Ta9VGe6 in Amm2, Va_Ta (q = 0) defect (next to 5 Ge, 8 Ta and 2 V), relative to the pure elements, supercell of 32 atoms by DFT-HSE06 (remark: doubtful: it includes the strain energy of another functional's geometry) => formation energy E_f 2.2 eV
TiNbMo6 in Amm2, H_i (q = 0) defect, relative to the pure elements, supercell of 32 atoms by PET-MAD-S 1.6 (machine-learned potential) => formation energy E_f -0.1 eV
Cd4HgZnTe6 in Cm, Zn_Cd (q = 0) defect (site 2 of 4), relative to the pure elements, supercell of 36 atoms by DFT-HSE06 => formation energy E_f 0.0 eV
PtSeTe in P3m1, Vac_Se (q = 0) defect (site 4 of 4), relative to the pure elements, supercell of 36 atoms by r²SCAN+rVV10 => formation energy E_f 1.9 eV
CaYAgS3 in P21/m, Ca_Y (q = 0) defect, relative to the pure elements, supercell of 24 atoms by PET-MAD-S 1.6+D3(BJ) (machine-learned potential) => formation energy E_f 1.7 eV
ordered WSe0.5Te1.5 in P-6m2, Se_Te (q = 0) defect (site 2 of 3), relative to the pure elements, supercell of 48 atoms by PET-OMat-S (machine-learned potential) (remark: doubtful: it includes the strain energy of another functional's geometry) => formation energy E_f -0.7 eV
In8N3P2As3 in Pm, neutral N vacancy (site 2 of 3), 32-atom cell, from the pure elements by PBEsol+D3 (remark: doubtful: it includes the strain energy of another functional's geometry) => formation energy E_f 0.8 eV
BaYCo4P4 in P4/mmm, neutral Y vacancy, 40-atom cell, from the pure elements by DFT-HSE06 (remark: doubtful: it includes the strain energy of another functional's geometry) => formation energy E_f 1.8 eV
BaAg2F8 in I422, O_i (q = 0) defect, relative to the pure elements, supercell of 33 atoms by DFT-HSE06 => formation energy E_f 1.9 eV
Mo3Zn in Pm-3n, Vac_Mo (q = 0) defect, 32-atom supercell, Mo-rich conditions by DFT-r2SCAN => formation energy E_f 3.0 eV
cubic spinel CuRh2O4, Vac_Rh (q = 0) defect, relative to the pure elements, supercell of 28 atoms by DFT-HSE06 (remark: doubtful: it includes the strain energy of another functional's geometry) => formation energy E_f 3.5 eV
Na2MnSiSe4 in P-4, neutral Si vacancy, 32-atom cell, from the pure elements by DFT-r2SCAN => formation energy E_f 4.4 eV
La14YAl in P4/mmm, Vac_La (q = 0) defect (site 2 of 5), relative to the pure elements, supercell of 32 atoms by r²SCAN+rVV10 (remark: doubtful: it includes the strain energy of another functional's geometry) => formation energy E_f 1.8 eV
Ba2TiTaO6 in Fm-3m, Vac_Ti (q = 0) defect, relative to the pure elements, supercell of 40 atoms by r²SCAN+SOC => formation energy E_f 5.1 eV
ordered Mg0.25Zn0.75Pd in P4/mmm, Vac_Mg (q = 0) defect, relative to the pure elements, supercell of 32 atoms by SevenNet-l3i5 (machine-learned potential) => formation energy E_f 1.9 eV
Ba3InSb2O9 in P-3m1, neutral Ba vacancy (site 1 of 2), 45-atom cell, from the pure elements by DFT-PBEsol => formation energy E_f 5.1 eV
GaAlPSb in P3m1, neutral Ga-on-P antisite (site 1 of 3), 48-atom cell, from the pure elements by TM (remark: doubtful: it includes the strain energy of another functional's geometry) => formation energy E_f 2.0 eV
Ag2Te3Mo3O16 in C2, Vac_O (q = 0) defect (site 6 of 8), relative to the pure elements, supercell of 24 atoms by DFT-HSE06 (remark: doubtful: it includes the strain energy of another functional's geometry) => formation energy E_f 2.4 eV
Pd2AgZn in Fm-3m, neutral Zn vacancy, 32-atom cell, from the pure elements by DFT-r2SCAN => formation energy E_f 2.3 eV
HfOsAs in P31m, neutral Hf vacancy, 27-atom cell, from the pure elements by DFT-r2SCAN (remark: doubtful: it includes the strain energy of another functional's geometry) => formation energy E_f 1.2 eV
TiNbCo5Al in P4/mmm, Nb_Al (q = 0) defect, relative to the pure elements, supercell of 32 atoms by PET-OMat-S (machine-learned potential) => formation energy E_f 2.4 eV
YScIn2N4 in I4/mmm, Vac_N (q = 0) defect (next to 4 In, 1 Sc and 1 Y), relative to the pure elements, supercell of 32 atoms by DFT-PBEsol => formation energy E_f 1.5 eV
Pt9Cu2In in P4/mmm, Cu_Pt (q = 0) defect (site 2 of 4), relative to the pure elements, supercell of 24 atoms by DFT-r2SCAN => formation energy E_f 0.0 eV
Ru3Co5 in Cmm2, Vac_Co (q = 0) defect (next to 6 Co and 6 Ru), 32-atom supercell, Ru-rich conditions by OFR2 (remark: doubtful: it includes the strain energy of another functional's geometry) => formation energy E_f 2.2 eV